crystal & case & method & remark & result \\
\hline
Si dangling bond (three O back bonds) near the interface of SiO2 with the polar faces of 4H-SiC & 4.6 Å into the amorphous SiO2 from interface 1, the Si face, (0001), of 4H-SiC against SiO2, total charge 0, reaction: Si-H + H2O → Si-OH + H2 & HISS + transition-state theory with a kT/h prefactor & one path at one site in one model; not checked against measurements & order of magnitude, log10(k/s⁻¹), of the forward rate with zero-point vibrational energy correction at 125 °C -10.8; order of magnitude, log10(k/s⁻¹), of the forward rate with zero-point vibrational energy correction at 400 °C -0.9; common logarithm of the zero-point-corrected back-reaction rate in s⁻¹ at 125 °C -22.7; common logarithm of the zero-point-corrected back-reaction rate in s⁻¹ at 400 °C -7.9 \\
near-interface Si dangling bond with one O and two Si back-bonds at SiO2-covered Si0.75Ge0.25(001) strained to Si & 0.7 Å into the Si0.75Ge0.25 from interface 2, total charge 0, reaction: Si-H → H in one of that atom's back bonds & HISS + transition-state theory with a kT/h prefactor & one path at one site in one model; the same calculation in HSE06 missed its lab check & order of magnitude, log10(k/s⁻¹), of the forward rate with zero-point vibrational energy correction at 125 °C -14.0; order of magnitude, log10(k/s⁻¹), of the forward rate with zero-point vibrational energy correction at 400 °C -2.8 \\